Computed values

compound, space group, case, method, remark, result
H interstitial in amorphous In-Hf-O (In:Hf = 5:1), -, "charge -1, as a hydroxyl whose O is bonded to In at 2.12 Å, Hf at 2.25 Å, with the next O 1.66 Å from H", r2SCAN, a learned potential made the glass; this method's wavenumbers just missed their lab check, O-H stretching vibration wavenumber without anharmonic correction 3256 1/cm; O–H bond length 0.985 Å; Bader charge of H 0.61 e
SiCl3 adsorbed on Si-terminated IrSi(011) (axes b < a < c) precovered with 10.2 P per nm², -, 1.57 nm² cell, optB88-vdW//rev-vdW-DF2, the same calculation in rev-vdW-DF2 missed its lab check on clean surfaces; the surface itself rearranges; an adsorbed state may be short-lived, "formation energy referenced to gas-phase HCl, SiH4 and H2 -3.19 eV; shift in adsorption energy vs. the clean surface (positive if weaker) 0.78 eV"
InGaZnO4 (space group R3m) doped with 1.4×10²¹ cm⁻³ Te on 11.1% of the In sites, -, "crystal with Ga and Zn in separate layers, periodic array of neutral dopants, at the undoped r2SCAN lattice, site symmetry m, no spin-orbit coupling", TASK on r2SCAN geometries, "not checked against measurements; another form is close in energy, and other methods may prefer it", "VBM shift upon doping, with host-core alignment 0.034 eV; band-unfolding weight of the VBM state 99 %; percentage contribution of tellurium to the valence band maximum (VBM) 0.0 %; ΔEC on doping (host-core aligned) 0.193 eV; Bloch character retained by the conduction band edge 80 %; Te character of the CBM 5.9 %"
protolytic elimination of HCl from HfCl3F + HF to form HfCl2F2 in the gas phase, -, -, r2SCAN-D4//ωB97X-D3(BJ), the same calculation in ωB97M-V missed its lab check on transition metals' reaction enthalpies, molar reaction enthalpy ΔrH at T = 298 K -25.7 kJ/mol
gas-phase dissociative ionization e⁻ + Mo(C2Me2)(CO)5 → Mo(C2Me2)(CO)4⁺ + CO + 2 e⁻, -, C2Me2: 2-butyne, r2SCAN-D4//ωB97X-D3(BJ), not checked against measurements, 0 K thermochemical threshold energy 8.51 eV
an As vacancy with added 2 H near the interface of Al2O3 on cation-terminated In0.5Ga0.5As(001), -, "2.0 Å into the In0.5Ga0.5As from interface 1, the upper cation-terminated (001) face of In0.5Ga0.5As against Al2O3", TASK, one site in one model; one charge is only metastable; the passivant doesn't stay bonded at the defect; includes a wider rearrangement of the stack; its depth differs with its charge; the same calculation in HSE06 missed its lab check, defect transition level (+5/+4) above EV of In0.5Ga0.5As -0.41 eV; defect transition level (+5/+3) above EV of In0.5Ga0.5As -0.91 eV; defect transition level (+4/+3) above EV of In0.5Ga0.5As -1.40 eV; defect transition level (+3/+1) above EV of In0.5Ga0.5As -0.32 eV; defect transition level (+2/+1) above EV of In0.5Ga0.5As -0.89 eV
substitutional P on the Si site with added H near the SiO2/Si(001) interface, -, 2.7 Å into the Si from interface 1, r2SCAN, one site in one model; shallow levels aren't counted; includes a wider rearrangement of the stack, single stable charge state over the full range of EF in the Si gap 0.00 e
baddeleyite (zirconia), -, "complex of substitutional Ta on the Zr site and substitutional Y on the Zr site, in its lowest form at each charge", HSEsol, not checked against measurements, "charge-state transition level (+/0) referenced to the VBM 0.31 eV; pressure derivative of the (+1/0) level position above the valence-band maximum 7 meV/GPa; pressure coefficient of the (+1/0) transition level relative to the conduction band, as depth below the CBM 0 meV/GPa"
"one cadmium atom on an unsupported hexagonal BN monolayer with a 21.8° tilt boundary of five- and seven-membered rings, with N-N bonds", -, where it lands from above, r2SCAN+rVV10, -, Bader charge of Cd 0.04 e; m_Hirshfeld(Cd) 0.00 μ_B; net spin moment 0.0 μ_B; shortest Cd–B distance d_min 3.44 Å; shortest Cd–N distance d_min 3.46 Å
amorphous gallium-zinc oxide (2:1 Ga:Zn), -, "O atom (of a hydroxyl; neighbours Ga at 1.84 Å (which has 4 O), Ga at 1.92 Å (5 O); H at 0.993 Å; 0.99 Å from the defect) at interstitial H (charge +1; as a hydroxyl; nearest metals Ga at 2.3 Å, Ga at 2.4 Å, Ga at 2.6 Å, Ga at 3.3 Å and Ga at 3.3 Å)", HSE06 ΔSCF on r2SCAN geometries, "a learned potential made the glass; without the cell's charged background, about 0.2 eV higher per unit of positive charge", "O 1s chemical shift in binding energy, referenced to the average of all O sites in the defect-free film 1.24 eV"
HfB2, P6/mmm, "V migration by the vacancy mechanism, on Hf's site, paired with a vacancy of Hf", r2SCAN, not checked against measurements; may not be converged with the cell's size, "Eb(solute–vacancy), with Eb > 0 for attraction 0.26 eV"
non-crystalline In–Ga–Zn oxide with [In]:[Ga]:[Zn] = 1:1:4, -, metal atom (of those within 4 Å) whose 1s level changes most at interstitial H (charge +1), LAK ΔSCF on r2SCAN geometries, not checked against measurements; a learned potential made the glass; some sites include a lasting rearrangement of the glass, "Ga 2p XPS BE shift variability between sites where the probed atom is Ga (1 SD, n = 4) 0.25 eV; Zn 2p XPS BE shift variability between sites where the probed atom is Zn (1 SD, n = 14) 0.38 eV"